DFT results

When monoclinic Co₃Ni₂Si₁₀ in C2/m, no. 12 is calculated with DFT-PBE, the shortest Ni–neighbor distance in the first coordination shell is 2.329 Å and the first-shell Ni bond distance (max.) is 2.367 Å.
When Ni3In2Sb2 in Cm is calculated with DFT-PBE, the shortest Ni–neighbor distance in the first coordination shell is 2.515 Å and the first-shell Ni bond distance (max.) is 2.949 Å.